Q: What does r2SCAN+rVV10 with HSE06 band edges give for antisite Se on the P sublattice in AgIn₃P₂Se₂ (P-4m2)?
A: The (+1/0) donor level above the valence band is 0.93 eV and the donor ionization energy (+1/0) is 0.01 eV.

Q: What does DD-RSH-CAM give for an O interstitial in yttrium metaborate (Ibam) (remark: further charges may be stable)?
A: The acceptor ionization energy (0/-1) is 3.21 eV, the (0/-1) acceptor level below the conduction band is 5.93 eV, the (-1/-2) double acceptor level above the valence band is 3.62 eV and the (-1/-2) double acceptor level below the conduction band is 5.52 eV.

Task: estimate the hybrid DFT (HSE06) result for a Li-on-Zn substitution in Zn₂GeSiN₄ (P2₁) (site 2a at 0.08 0 0.37) (remark: further charges may be stable).
Answer: acceptor ionization energy (0/-1) 0.63 eV and (0/-1) acceptor level below the conduction band 3.53 eV

Q: What does r2SCAN with HSE06 band edges give for antisite Cd on the Rb sublattice in Rb₂Cd(SeO₃)₂ (R-3m)?
A: The (+1/0) donor level above the valence band is 2.91 eV, the donor ionization energy (+1/0) is 2.54 eV, the acceptor ionization energy (0/-1) is 3.38 eV and the (0/-1) acceptor level below the conduction band is 2.06 eV.

Q: What does hybrid DFT (HSE06) give for Zr on Tb's site in Tb2S3 (Pnma) (site 4c at 0.01 0.25 0.19) (remark: 4f levels left out)?
A: The (+1/0) donor level above the valence band is 1.30 eV and the donor ionization energy (+1/0) is 0.02 eV.

Task: estimate the hybrid DFT (HSE06) result for interstitial Cd in CdBeSe2 (Pna21).
Answer: (+2/+1) double donor level above the valence band 1.89 eV, (+2/+1) double donor level below the conduction band 0.93 eV, (+1/0) donor level above the valence band 2.22 eV and donor ionization energy (+1/0) 0.59 eV

Q: What does r2SCAN with HSE06 band edges give for a Ti-on-Al substitution in tetragonal aluminum sulfide (site 16h at 0 0.02 0.67)?
A: The (+1/0) donor level above the valence band is 1.28 eV, the donor ionization energy (+1/0) is 1.30 eV, the acceptor ionization energy (0/-1) is 2.51 eV and the (0/-1) acceptor level below the conduction band is 0.08 eV.

Q: What does hybrid DFT (HSE06) give for a N-on-S substitution in Cd₄BeS₅ (I-4) (site 8g at 0.08 0.82 0.79)?
A: The (+2/+1) double donor level above the valence band is 0.49 eV, the (+2/+1) double donor level below the conduction band is 2.11 eV, the (+1/-1) transition level above the valence band is 0.84 eV and the (+1/-1) transition level below the conduction band is 1.76 eV.

Task: estimate the hybrid DFT (HSE06) result for a F-on-O substitution in BaNb₂O₄ (Pbcm) (site 4d at 0.49 0.85 0.25).
Answer: (+1/-1) transition level above the valence band 0.24 eV and (+1/-1) transition level below the conduction band 1.22 eV

Task: estimate the r2SCAN+rVV10 with HSE06 band edges result for a F-on-Te substitution in InGa₂Te₃ (C2/m) (site 4i at 0.47 0 0.68) (remark: further charges may be stable).
Answer: (+1/-1) transition level above the valence band 0.57 eV and (+1/-1) transition level below the conduction band 1.04 eV

Task: estimate the hybrid DFT (HSE06) result for a W-on-In substitution in bixbyite indium oxide (site 24d at 0.28 0 0.25).
Answer: (+3/+2) triple donor level above the valence band 2.23 eV and (+3/+2) triple donor level below the conduction band 0.36 eV

Q: What does hybrid DFT (HSE06) give for the Ag vacancy in Ag₂Al₂TeSe₃ (C2)?
A: The acceptor ionization energy (0/-1) is 0.09 eV and the (0/-1) acceptor level below the conduction band is 2.10 eV.

Q: What does hybrid DFT (HSE06) give for N on Se's site in HgZn2Se3 (Cc) (site 4a at 0.14 0.26 0.87)?
A: The acceptor ionization energy (0/-1) is 0.04 eV and the (0/-1) acceptor level below the conduction band is 1.40 eV.

Task: estimate the hybrid DFT (HSE06) result for a Mn-on-Cu substitution in AgCuAl₂Te₄ (I-4).
Answer: (+1/0) donor level above the valence band 1.95 eV and donor ionization energy (+1/0) 0.17 eV

Q: What does DD-RSH-CAM give for Sn on Ga's site in monoclinic Ga2S3 (Cc) (site 4a at 0 0.07 0)?
A: The (+1/0) donor level above the valence band is 2.24 eV, the donor ionization energy (+1/0) is 1.29 eV, the acceptor ionization energy (0/-1) is 2.33 eV and the (0/-1) acceptor level below the conduction band is 1.19 eV.

Q: What does r2SCAN with HSE06 band edges give for a C-on-O substitution in Ag₅(PO₄)Se (P4/nmm) (remark: further charges may be stable)?
A: The acceptor ionization energy (0/-1) is 1.27 eV and the (0/-1) acceptor level below the conduction band is 0.08 eV.